Simulation summary

Task: estimate the r2SCAN result for the (100) facet of vanadium boride (VB3) (C2/m).
Answer: work function 5.41 eV

Task: estimate the r2SCANh result for LuZnGaO4 (P2/m).
Answer: net magnetic moment 0.00 μB per atom

Task: estimate the r2SCAN result for magnesium molybdenum sulfide (MgMo3S4) (P-1).
Answer: formation energy -0.98 eV per atom

Q: What does r2SCAN give for AsTeY2 (R-3m)?
A: The bulk modulus is 72 GPa.

Task: estimate the Boltzmann equation in PET-MAD, on a structure that the potential relaxed and DFT didn't result for silver cadmium gallium telluride (AgCdGaTe3) (Cm) (temperature: 300).
Answer: share of the lattice thermal conductivity that is tunnelling between modes at 300 K by the Boltzmann equation in a learned potential 2.85 %, share of the heat-carrying phonons' scattering that is by four-phonon collisions at 300 K by the Boltzmann equation in a learned potential 19.7 %, free path beyond which half of the heat is carried at 300 K by the Boltzmann equation in a learned potential 94.2 nm, lattice thermal conductivity along a at 300 K by the Boltzmann equation in a learned potential 2.23 W/(m K), lattice thermal conductivity along b at 300 K by the Boltzmann equation in a learned potential 2.62 W/(m K) and lattice thermal conductivity along c at 300 K by the Boltzmann equation in a learned potential 2.32 W/(m K)

Q: What does r2SCAN give for the (10-14) facet of Sr-Ga-Sn compound SrGaSn (P63/mmc)?
A: The surface energy is 0.57 J/m².

Q: What does r2SCAN+U give for Ba2CaCoF14Nb2 (C2/c)?
A: The bulk modulus is 56 GPa.

Task: estimate the derived from AMSET without the carriers' screening of phonons (r2SCAN's bands fitted to HSE06's, with spin-orbit coupling), and from the phonons' Boltzmann equation (r2SCAN+rVV10) result for 1T-hafnium disulfide.
Answer: peak figure of merit with holes at 600 K for the lattice scaled from 300 K 0.050

Q: What does r2SCAN+U give for SrCrF4 (I4/mcm)?
A: The bulk modulus is 72 GPa.

Task: estimate the r2SCAN+rVV10 result for the (310) facet of barium strontium tin oxide (BaSr2Sn3O9) (C2).
Answer: surface energy 1.60 J/m²

Q: What does r2SCAN+rVV10 give for CuGa3P2Se2 (P-4m2)?
A: The largest acousto-optic figure of merit for longitudinal sound is 37.60 10⁻¹⁵ s³/kg, the largest Brillouin figure n⁷p²/ρv is 311.7 10⁻⁹ m² s/kg, the change of the mean refractive index with pressure is -14.03 10⁻³ per GPa and the largest stress-optic coefficient is 29.75 per TPa.

Q: What does r2SCAN give for C2SbTi3 (P63/mmc)?
A: The shear modulus is 97 GPa and the Young's modulus is 245 GPa.